First-principles data

LDA run on cadmium chloride (CdCl2) (R-3m), free-standing 2D crystal, 3 layers finished: ionization potential = 8.0 eV
PBE+D3 run on indium phosphide (InP), (110) facet, 12.4 Å film finished: calculated band gap = 1.2 eV [experiment: bulk InP (sphalerite, F-43m): band gap = 1.35 eV (at Γ)]
r2SCAN run on W4Ta2CN5 (Cm) finished: volume = 10 Å³ per atom
PBEsol run on SrCo2P2 (I4/mmm), neutral Co vacancy, 25-atom cell finished: mean outward shift of the defect site's first shell of neighbours = -0.177 Å, largest shift of a host atom = 0.184 Å
PBE+D3(BJ) run on ZnHgCd3Te5(010) slab (Cm), 4.5 Å film finished: ionization potential = 5.2 eV
LDA run on gamma-InSe (R3m), Pb substituting for In (site 2 of 2), 1 in 14 (remark: doubtful) finished: net spin moment of the cell = 0.440 μB, largest spin moment on one atom = 0.042 μB
MACE-MPA-0 (machine-learned potential) run on FeB-type TiSi (Pnma), neutral Ti vacancy, 32-atom cell, Si-rich finished: defect formation energy = 1.5 eV
MACE-MPA-0 (machine-learned potential) run on half-Heusler SnPtTi (F-43m), neutral vacant Sn site (Va_Sn), 24-atom cell, from the pure elements finished: defect formation energy = 3.4 eV